| Formula | Symmetry | Method | Remark | Energy relative to the Pbca phase [meV/atom] |
|---|---|---|---|---|
| AgF2 | P42/mnm | LDA | doubtful: it includes the strain energy of another functional's geometry | 15.44 |
| tetragonal WO3 | P4/nmm | LDA | - | 8.85 |
| PdS2 | P63/mmc | PBE | doubtful: it includes the strain energy of another functional's geometry | 335.2 |
| HfO2 | P42/nmc | PBE | doubtful: it includes the strain energy of another functional's geometry | 45.74 |
| CdSb | P63mc | r2SCAN | doubtful: it includes the strain energy of another functional's geometry | 227.4 |
| TiO2(B) | C2/m | MACE-MPA-0 (machine-learned potential) | - | -19.91 |